DFT results

Calculations on Hf6Sn2B (space group P-62m) (element: Sn) with PBEsol, harmonic yield a lowest non-acoustic phonon frequency at Γ using the PBEsol functional (negative values denote imaginary modes) of 76 cm⁻¹, a GGA-PBEsol frequency of the top Gamma-point phonon excluding the LO shift of 534 cm⁻¹, a lowest cell-doubling zone-boundary phonon frequency from PBEsol (imaginary frequencies given as negative) of 56 cm⁻¹, a PBEsol frequency of the most unstable phonon mode (negative, or 0 if no mode is unstable) of 0 cm⁻¹, an ω<sub>max</sub> (PBEsol phonons) of 554 cm⁻¹ and an average phonon wavenumber in GGA-PBEsol of 161 cm⁻¹. Calculations on BaCdO<sub>6</sub>Ti<sub>2</sub> (space group R3) with PBEsol, harmonic yield a lowest non-acoustic phonon frequency at Γ using the PBEsol functional (negative values denote imaginary modes) of 92 cm⁻¹, a GGA-PBEsol frequency of the top Gamma-point phonon excluding the LO shift of 776 cm⁻¹, a lowest cell-doubling zone-boundary phonon frequency from PBEsol (imaginary frequencies given as negative) of 72 cm⁻¹, a PBEsol frequency of the most unstable phonon mode (negative, or 0 if no mode is unstable) of 0 cm⁻¹, an ω<sub>max</sub> (PBEsol phonons) of 781 cm⁻¹ and an average phonon wavenumber in GGA-PBEsol of 315 cm⁻¹.